- Fe3 O4 in I41/amd, no. 141, rhenium incorporated on the iron sublattice (6-fold site), 1 of 12 replaced: BLYP (remark: doubtful: it includes the strain energy of another functional's geometry) substitution energy -0.76 eV